First-principles data

Q: What does r²SCAN give for YZrTaO6 in Cc?
A: The effective mass of electrons is 1.73 m₀.

Task: estimate the r²SCAN+rVV10 result for vacancy-ordered double perovskite potassium hexabromopalladate(IV).
Answer: effective mass of electrons 0.42 m₀

Q: What does r²SCAN give for AuReO4 in C2/c?
A: The effective mass of electrons is 1.72 m₀.

Task: estimate the r²SCAN result for InGaAl2N4 in Pm.
Answer: effective mass of electrons 0.24 m₀

Task: estimate the r²SCAN result for KScTe2 in R-3m.
Answer: effective mass of electrons 0.73 m₀

Task: estimate the r²SCAN result for CaMg2P2 in P-3m1.
Answer: effective mass of electrons 0.43 m₀

Task: estimate the r²SCAN result for CaGa2P2 in P63/mmc.
Answer: effective mass of electrons 0.35 m₀

Task: estimate the r²SCAN+rVV10 result for NiSe6I2 in P-1.
Answer: effective mass of electrons 0.78 m₀